Computed values

* MoMnBr₅ (C2/c): PBEsol heat of formation -0.64 eV/atom
* Ta₂FeIr₃ (Cmmm): r²SCAN heat of formation -0.51 eV/atom
* YRu₂Zn₃ (P6/mmm): vdW-DF-cx heat of formation -0.22 eV/atom
* RbCoC₄O₄ (I-4): PBEsol heat of formation -0.84 eV/atom
* CuAl3As2S2 (P-4m2): PET-OMat-S (machine-learned potential) heat of formation -0.62 eV/atom
* NbMo₂S₄ (C2/m): MS-PBEl heat of formation -0.67 eV/atom
* W₂Mo₄AlGa (P-1), chemically ordered, P-1: r²SCAN heat of formation -0.16 eV/atom
* Zr2S2TeSe (Pmc21): r2SCAN+D3(BJ) heat of formation -1.57 eV/atom
* rock-salt HgO (Fm-3m), rock-salt (B1) input geometry: RPA@r2SCAN (remark: doubtful: it includes the strain energy of another functional's geometry) heat of formation -0.27 eV/atom [expt.: HgO (Pnma): formation enthalpy -90.8 kJ/mol (298 K)]
* CoCrRhSe₄ (Cm): PBEsol heat of formation -0.39 eV/atom
* Ta₂N₂SO (P-1): BEEF-vdW (remark: doubtful: it includes the strain energy of another functional's geometry) heat of formation -1.29 eV/atom
* Au₄AgCuAl₂ (R-3m): PBEsol heat of formation -0.27 eV/atom